First-principles data

kalsilite (KAlSiO4) (space group #173) ((11-20) biaxial strain, ε∥ = -3%, ε⊥ = 0) was studied in optB88-vdW (remark: doubtful), where its reciprocal of the direction-averaged inverse hole effective mass equals 2.038 m_0.